At the DFT-r2SCAN level, V_P close to the coherent In0.5Ga0.5As/InP(001) heterointerface, In0.5Ga0.5As strained to InP (depth 8.2 Å in InP from interface 1, 4 In nearest neighbours) (remark: one site in one model; the same calculation in HSE06 missed its lab check) shows a disproportionation energy U_eff for 2 D^q → D^(q+1) + D^(q−1), q = 0 of -0.14 eV and a disproportionation energy U_eff for 2 D^q → D^(q+1) + D^(q−1), q = -1 of 0.82 eV.

According to DD-PBE0, interstitial O in amorphous InGaZnO4 of low density (5.53 g/cm³) (at a site where it rests at charge 0 as a peroxide ion, with O bonded to Zn at 2.00 Å, Ga at 2.05 Å, In at 2.38 Å, and O bonded to Zn at 1.97 Å, Zn at 2.11 Å) (remark: a learned potential made the glass; not checked against measurements, and a related check on crystals missed; a single hole may be bound too weakly; one site in one model; includes a lasting rearrangement of the glass) has a correlation energy U of -0.27 eV.

At the TASK level, the N_O defect near the interface of SiO2 with the polar faces of GaN (amorphous SiO2 on GaN(0001) (Ga face), interface no. 1, 2.3 Å from the interface into the SiO2, site with 2 Si nearest neighbours) (remark: one site in one model; the same calculation in HSE06 missed its lab check) shows a disproportionation energy U_eff for 2 D^q → D^(q+1) + D^(q−1), q = 0 of 1.34 eV.

At the HISS level, interstitially incorporated H close to where an amorphous Al2O3 film meets a single layer of MoS2 (at a depth of 0.4 Å inside the single-layer MoS2 measured from interface 2, with 1 O bond(s) in the +1 charge state and 1 Al bond(s) in the -1 charge state) (remark: one site in one model; not converged with the cell's size; its depth differs with its charge; the same calculation in HSE06 missed its lab check) shows a disproportionation energy U_eff for 2 D^q → D^(q+1) + D^(q−1), q = 0 of -2.83 eV.

According to HISS, Si on C's site near the interface of SiO2 on 4H-SiC(11-20) (0.5 Å into the 4H-SiC from interface 1, at a site bonded to 4 Si) (remark: one site in one model; includes a wider rearrangement of the stack; involves a charge that breaks a bond of the interface's own; the same calculation in HSE06 missed its lab check) has a disproportionation energy U_eff for 2 D^q → D^(q+1) + D^(q−1), q = +1 of -0.59 eV, a disproportionation energy U_eff for 2 D^q → D^(q+1) + D^(q−1), q = 0 of 3.03 eV and a disproportionation energy U_eff for 2 D^q → D^(q+1) + D^(q−1), q = -1 of -0.51 eV.

At the HISS level, an As vacancy near the interface of Al2O3 on In0.5Ga0.5As(110) (0.6 Å into the In0.5Ga0.5As from interface 1, the upper (110) face of In0.5Ga0.5As against Al2O3, at a site bonded to 1 Al + 2 Ga + 1 In) (remark: one site in one model; includes a wider rearrangement of the stack; not converged with the cell's size; the same calculation in HSE06 missed its lab check) shows a disproportionation energy U_eff for 2 D^q → D^(q+1) + D^(q−1), q = 0 of -0.45 eV.

According to HISS, Zn replacing Hf near the interface of an amorphous HfO2 layer on amorphous InGa3Zn2O8 (interface 2, depth 5.6 Å into a-HfO2, 7 oxygen neighbors) (remark: one site in one model; includes a wider rearrangement of the stack; involves a charge at which the stack's own anions bond to each other; not converged with the cell's size; the same calculation in HSE06 missed its lab check) has a disproportionation energy U_eff for 2 D^q → D^(q+1) + D^(q−1), q = +1 of -1.09 eV, a disproportionation energy U_eff for 2 D^q → D^(q+1) + D^(q−1), q = 0 of 1.39 eV and a disproportionation energy U_eff for 2 D^q → D^(q+1) + D^(q−1), q = -1 of -0.64 eV.

According to HSE06+D3(BJ), S on O's site near the interface of amorphous HfO2 on monolayer MoS2 (1.4 Å into the amorphous HfO2 from interface 2, at a site bonded to 3 Hf) (remark: one site in one model; includes a wider rearrangement of the stack; this method missed its lab check) has a disproportionation energy U_eff for 2 D^q → D^(q+1) + D^(q−1), q = +1 of -1.90 eV.

According to HISS, interstitial H atom in the vicinity of the a-Al2O3/a-Si3N4 interface (within amorphous Si3N4, 1.1 Å off interface 2, attached to 1 O in charge state q = +1, to 1 Al and 1 Si in charge state q = -1) (remark: one site in one model; its depth differs with its charge; the same calculation in HSE06 missed its lab check) has a disproportionation energy U_eff for 2 D^q → D^(q+1) + D^(q−1), q = 0 of -1.64 eV.

At the DFT-HSE06 level, O interstitial near the SiO2/Si3N4 interface (amorphous Si3N4 layer, 1.4 Å away from interface 2, bonded to 2 silicon atom(s) when the charge is +2 and 2 when it is -2) (remark: one site in one model; its depth differs with its charge; this method missed its lab check) shows a disproportionation energy U_eff for 2 D^q → D^(q+1) + D^(q−1), q = -1 of -1.60 eV.

At the DFT-r2SCAN level, N replacing O near the interface of an amorphous Al2O3 layer on amorphous InGaZn4O7 (interface 1, depth 2.2 Å into a-InGaZn4O7, 4 zinc neighbors) (remark: one site in one model; includes a wider rearrangement of the stack; not converged with the cell's size; the same calculation in HSE06 missed its lab check) shows a disproportionation energy U_eff for 2 D^q → D^(q+1) + D^(q−1), q = +4 of 0.25 eV, a disproportionation energy U_eff for 2 D^q → D^(q+1) + D^(q−1), q = +3 of -0.15 eV, a disproportionation energy U_eff for 2 D^q → D^(q+1) + D^(q−1), q = +2 of 0.26 eV and a disproportionation energy U_eff for 2 D^q → D^(q+1) + D^(q−1), q = +1 of -0.56 eV.

According to DFT-r2SCAN, Sn on Si's site near the interface of SiO2 on Si0.75Ge0.25(001) strained to Si (interface 1, depth 1.1 Å into a-SiO2, 4 oxygen neighbors) (remark: one site in one model; the same calculation in HSE06 missed its lab check) has a disproportionation energy U_eff for 2 D^q → D^(q+1) + D^(q−1), q = -1 of -1.16 eV.

At the DFT-HSE06 level, an O vacancy near the interface of amorphous Al2O3 on ZnO(11-20) (3.8 Å into the ZnO from interface 1, at a site bonded to 4 Zn) (remark: one site in one model; this method missed its lab check) shows a disproportionation energy U_eff for 2 D^q → D^(q+1) + D^(q−1), q = +1 of -0.66 eV.

At the HISS level, a silicon vacancy near the interface of HfO2/SiO2 on Si0.75Ge0.25(001) coherently strained to Si (d = 1.6 Å from interface 4 into Si0.75Ge0.25, bottom (001) face of Si0.75Ge0.25 facing SiO2, 4-fold Si coordination) (remark: one site in one model; includes a wider rearrangement of the stack; not converged with the cell's size; the same calculation in HSE06 missed its lab check) shows a disproportionation energy U_eff for 2 D^q → D^(q+1) + D^(q−1), q = -1 of 0.63 eV.

At the DFT-r2SCAN level, N replacing O near the interface of an amorphous Al2O3 layer on amorphous InGa3Zn2O8 (interface 1, depth 1.2 Å into a-Al2O3, CN(Al) = 2, CN(Ga) = 1) (remark: one site in one model; not converged with the cell's size; the same calculation in HSE06 missed its lab check) shows a disproportionation energy U_eff for 2 D^q → D^(q+1) + D^(q−1), q = 0 of 0.26 eV.

According to HISS, an interface-adjacent O vacancy for o-Hf0.5Zr0.5O2(100) on a-Al2O3 (2.1 Å into orthorhombic Hf0.5Zr0.5O2 from interface 2, site bonded to 1 Hf + 2 Zr) (remark: one site in one model; the same calculation in HSE06 missed its lab check) has a disproportionation energy U_eff for 2 D^q → D^(q+1) + D^(q−1), q = +1 of 0.38 eV, a disproportionation energy U_eff for 2 D^q → D^(q+1) + D^(q−1), q = 0 of 1.33 eV and a disproportionation energy U_eff for 2 D^q → D^(q+1) + D^(q−1), q = -1 of -0.11 eV.

According to DD-PBE0, O_i in a-Ga-Zn-O (Ga:Zn = 1:2) (site adopting a peroxide structure at charge 0, where one O sits 1.94 and 1.94 Å from two Ga and the other 2.05 and 2.06 Å from two Zn) (remark: a learned potential made the glass; not checked against measurements, and a related check on crystals missed; a single hole may be bound too weakly; one site in one model; a lower form exists; includes a lasting rearrangement of the glass) has a correlation energy U of -0.64 eV.

At the DFT-HSE06 level, interstitial O near the interface of amorphous SiO2 on amorphous InGaZnO4 (1.8 Å into the amorphous InGaZnO4 from interface 1, bonded to 1 In + 1 Si + 1 Zn at charge +2, bonded to 1 In + 1 Si + 1 Zn at charge -2) (remark: one site in one model; the defect moves or rebonds away from this site; not converged with the cell's size; its depth differs with its charge; this method missed its lab check) shows a disproportionation energy U_eff for 2 D^q → D^(q+1) + D^(q−1), q = +1 of 0.68 eV.

At the TASK level, near-interface V_Ge in a SiO2/Si0.5Ge0.5(001) stack (Si0.5Ge0.5 strained to the Si lattice) (4.9 Å from interface 2 on the Si0.5Ge0.5 side, at a site with 2 Ge and 2 Si nearest neighbours) (remark: one site in one model; not converged with the cell's size; the same calculation in HSE06 missed its lab check) shows a disproportionation energy U_eff for 2 D^q → D^(q+1) + D^(q−1), q = 0 of 0.43 eV.

According to HISS, interstitial O atom in the vicinity of the a-Al2O3/a-SiO2 interface (5.6 Å into amorphous SiO2 from interface 1, bonded to 1 O + 1 Si at charge +1 and to 2 Si at charge -2) (remark: one site in one model; not converged with the cell's size; the same calculation in HSE06 missed its lab check) has a disproportionation energy U_eff for 2 D^q → D^(q+1) + D^(q−1), q = 0 of 3.70 eV and a disproportionation energy U_eff for 2 D^q → D^(q+1) + D^(q−1), q = -1 of -0.67 eV.

According to TASK, an oxygen vacancy close to the interface between amorphous SiO2 and (-201) β-Ga2O3 (site with 4 Ga nearest neighbours, 2.9 Å into β-Ga2O3 from interface 1) (remark: one site in one model; not converged with the cell's size; the same calculation in HSE06 missed its lab check) has a disproportionation energy U_eff for 2 D^q → D^(q+1) + D^(q−1), q = +1 of -1.01 eV and a disproportionation energy U_eff for 2 D^q → D^(q+1) + D^(q−1), q = -1 of -1.15 eV.

According to DFT-HSE06, interstitial O near the β-Ga2O3(-201)/a-Al2O3 interface (4.2 Å into the β-Ga2O3 from interface 1, bonded to 2 O at charge +2, bonded to 3 Ga at charge -2) (remark: one site in one model; not converged with the cell's size; this method missed its lab check) has a disproportionation energy U_eff for 2 D^q → D^(q+1) + D^(q−1), q = -1 of -0.73 eV.

According to TASK, an O vacancy near the interface of SiO2 on Ge(001) (0.7 Å into the amorphous SiO2 from interface 2, at a site bonded to 1 Ge + 1 Si) (remark: one site in one model; the same calculation in HSE06 missed its lab check) has a disproportionation energy U_eff for 2 D^q → D^(q+1) + D^(q−1), q = +1 of -1.23 eV.

At the DFT-r2SCAN level, a Ga vacancy near the interface of SiO2 on the polar faces of Al0.25Ga0.75N (3.9 Å into Al0.25Ga0.75N from interface 2, N-polarity (000-1) face of Al0.25Ga0.75N touching SiO2, 4 bonds to N) (remark: one site in one model; the defect moves or rebonds away from this site; includes a wider rearrangement of the stack; not converged with the cell's size; the same calculation in HSE06 missed its lab check) shows a disproportionation energy U_eff for 2 D^q → D^(q+1) + D^(q−1), q = +3 of 0.70 eV.

At the TASK level, N on Si's site near the interface of pseudomorphic Si0.75Ge0.25 on Si(001) (0.3 Å from interface 1 on the Si0.75Ge0.25 side, at a site with 1 Ge and 3 Si nearest neighbours) (remark: one site in one model; the same calculation in HSE06 missed its lab check) shows a disproportionation energy U_eff for 2 D^q → D^(q+1) + D^(q−1), q = 0 of 0.66 eV.

According to HISS, interstitial O atom in the vicinity of the a-HfO2/a-In3GaZn2O8 interface (at a depth of 5.1 Å in amorphous HfO2 from interface 1, bonded to 3 Hf + 1 O for q = +2 and to 3 Hf for q = -2) (remark: one site in one model; the defect moves or rebonds away from this site; a charge may be bound only by the small cell; the same calculation in HSE06 missed its lab check) has a disproportionation energy U_eff for 2 D^q → D^(q+1) + D^(q−1), q = +1 of -0.35 eV.

At the DFT-HSE06 level, interstitial H atom in the vicinity of the a-HfO2/a-SiO2 interface (host a-HfO2, depth from interface 1: 0.1 Å, bonded neighbors: 1 O at q = +1, 1 Si at q = -1) (remark: one site in one model; includes a wider rearrangement of the stack; the H stays a proton, with its electrons on the stack's own atoms; not converged with the cell's size; this method missed its lab check) shows a disproportionation energy U_eff for 2 D^q → D^(q+1) + D^(q−1), q = 0 of -2.78 eV.

At the HISS level, interstitial Si near the interface of Si4O5N2 on Si(001) (1.6 Å into the Si from interface 1, bonded to 5 Si at charge +2, bonded to 4 Si at charge -1) (remark: one site in one model; the defect moves or rebonds away from this site; the same calculation in HSE06 missed its lab check) shows a disproportionation energy U_eff for 2 D^q → D^(q+1) + D^(q−1), q = 0 of 1.11 eV.

At the DFT-HSE06 level, near-interface V_O in a ZrO2/SiO2/Si(001) heterostructure (d = 0.8 Å into a-SiO2 from the second SiO2–ZrO2 interface (#3), site coordinated by 1 Si and 2 Zr) (remark: one site in one model; a nearby site is lower; a lower state of another sort isn't counted; this method missed its lab check) shows a disproportionation energy U_eff for 2 D^q → D^(q+1) + D^(q−1), q = 0 of 1.02 eV.

At the TASK level, O vacancy near the amorphous La2O3/amorphous HfO2 interface (interface 2, depth 1.5 Å into a-La2O3, CN(Hf) = 1, CN(La) = 2) (remark: one site in one model; a lower structure may be missing; the same calculation in HSE06 missed its lab check) shows a disproportionation energy U_eff for 2 D^q → D^(q+1) + D^(q−1), q = +1 of 0.57 eV.

At the HISS level, H interstitial in the interfacial region of HfO2 on Ga-terminated (001) GaAs (0.7 Å into the amorphous HfO2 from interface 2, the lower cation-terminated (001) face of GaAs against HfO2, bonded to 1 O at charge +1, bonded to 1 O at charge -1) (remark: one site in one model; the H stays a proton, with its electrons on the stack's own atoms; the same calculation in HSE06 missed its lab check) shows a disproportionation energy U_eff for 2 D^q → D^(q+1) + D^(q−1), q = 0 of -0.93 eV.

At the HISS level, interstitially incorporated H close to where an amorphous HfO2 film meets a single layer of WSe2 (at a depth of 0.3 Å inside the single-layer WSe2 measured from interface 1, with 1 O bond(s) in the +1 charge state and 1 Hf bond(s) in the -1 charge state) (remark: one site in one model; the same calculation in HSE06 missed its lab check) shows a disproportionation energy U_eff for 2 D^q → D^(q+1) + D^(q−1), q = 0 of -3.57 eV.